First-principles data

Task: estimate the r2SCAN+rVV10 result for the (110) surface of rock-salt SnSe (Fm-3m) (ending in half a plane of SnSe over SnSe).
Answer: perpendicular relaxation of the outermost tin atoms away from the slab's central plane -0.07 Å and perpendicular relaxation of the outermost selenium atoms away from the slab's central plane 0.00 Å

Task: estimate the HSE06 result for the (11-1) surface of KNdW2O8 (C2/m) (ending in O over O, O and WO2, from the bulk band edges) (remark: 4f levels left out).
Answer: E$_{vac}$ − E$_{VBM}$ 7.8 eV

Task: estimate the r2SCAN result for LaFe$_{2}$P$_{2}$(103) surface (#139) (top layer Fe, then P).
Answer: local moment on the iron atoms nearest the surface 2.55 μB

Q: What does r2SCAN give for a substitutional tin impurity at the aluminum site in aluminium nitride?
A: The (1-/1+) charge transition level above the VBM is 3.93 eV.